Computed values

* [Ru(SO4)(H2O)5]⁺ cation in water, octahedral, doublet, ligand bound by 1 sulfuryl O; ligand, in any protonation state: sulfate: B3LYP-D4/C-PCM with no outer waters bond length from Ru to the ligand's sulfuryl O 1.984 Å, shortest Ru–O(water) distance 2.046 Å, greatest ruthenium–oxygen bond length to an aqua ligand 2.094 Å